Simulation summary

- FeTe2 (iron ditelluride) in Pa-3, No. 205: r2SCAN mass per unit volume 6.97 g/cm3, decomposition energy ΔEd (compound minus competing phases) 47 meV/atom, cohesive energy of the solid 3.11 eV per atom, DOS at EF 0.46 per eV per atom; vs observed: FeTe2 (Pnnm): density 8.094 g/cm³ (300 K), cohesive energy 3.02 eV per atom (atomization enthalpy at 298 K, from formation enthalpy)
- Zr2VMn3 in P63/mmc: r2SCAN mass per unit volume 6.66 g/cm3, decomposition energy ΔEd (compound minus competing phases) 5 meV/atom, cohesive energy of the solid 4.45 eV per atom, DOS at EF 0.70 per eV per atom
- MoPdAg2 in P2/m, No. 10: r2SCAN mass per unit volume 10.69 g/cm3, decomposition energy ΔEd (compound minus competing phases) 32 meV/atom, cohesive energy of the solid 3.90 eV per atom, DOS at EF 0.36 per eV per atom
- CuSi3 in P-3m1, No. 164, no spin: r2SCAN mass per unit volume 3.47 g/cm3, cohesive energy of the solid 4.47 eV per atom, DOS at EF 0.079 per eV per atom
- SnVO2 in Pc, No. 7: r2SCAN+U+rVV10 mass per unit volume 5.83 g/cm3, decomposition energy ΔEd (compound minus competing phases) 57 meV/atom, DOS at EF 0.09 per eV per atom
- WBi in P4/nmm: r2SCAN+rVV10 mass per unit volume 13.34 g/cm3, decomposition energy ΔEd (compound minus competing phases) 59 meV/atom, cohesive energy of the solid 5.41 eV per atom, DOS at EF 0.44 per eV per atom
- In2CrO5 in Pnma: r2SCAN+U mass per unit volume 6.52 g/cm3, decomposition energy ΔEd (compound minus competing phases) 40 meV/atom
- Sc2ZrO5 in P-1, No. 2: r2SCAN mass per unit volume 4.60 g/cm3, decomposition energy ΔEd (compound minus competing phases) 65 meV/atom, cohesive energy of the solid 7.24 eV per atom
- CaCoCrVSe6 in P1, No. 1: r2SCAN mass per unit volume 5.24 g/cm3, decomposition energy ΔEd (compound minus competing phases) 87 meV/atom, cohesive energy of the solid 3.96 eV per atom, DOS at EF 0.30 per eV per atom
- SrScCoRuAg in P3m1, No. 156: r2SCAN mass per unit volume 6.04 g/cm3, decomposition energy ΔEd (compound minus competing phases) 192 meV/atom, cohesive energy of the solid 4.09 eV per atom, DOS at EF 0.65 per eV per atom
- Ba2PtSiO6 in P2_1/c, No. 14: r2SCAN mass per unit volume 6.57 g/cm3, decomposition energy ΔEd (compound minus competing phases) 32 meV/atom, cohesive energy of the solid 5.61 eV per atom
- Ag3Sn2Ge3P6 in I-43m, No. 217: r2SCAN mass per unit volume 5.47 g/cm3, decomposition energy ΔEd (compound minus competing phases) -12 meV/atom, cohesive energy of the solid 3.43 eV per atom